At the DFT-r2SCAN level, cubic PdPbBi [F-43m, cubic] shows a net moment of 0.00 μB/atom.
According to DFT-r2SCAN, Ti3Si2 [P63/mmc] (remark: the magnetic order is undecided) has a largest atomic moment of 0.17 μB, a magnetisation of 0.00 T, a size of the spin polarisation at Fermi level of 0.00 % and a lead of parallel spins over the best other order of -2 meV per magnetic atom.
According to DFT-r2SCAN, the (10-2) surface plane of monoclinic Mg15NiSi16As32 [P2, monoclinic] (remark: may be polar) has a surface energy of 0.90 J/m2.
At the DFT-r2SCAN level, tetragonal Mn2CoAu [P4/nmm, tetragonal] shows a bulk modulus of 131 GPa.